Simulation summary

InLi2Na3O4 (C2) by r2SCAN+D3(BJ)-ATM (remark: doubtful: it includes the strain energy of another functional's geometry) → alloy formation enthalpy from the C2/m parent compounds Li5InO4 and Na5InO4 62.89 meV per atom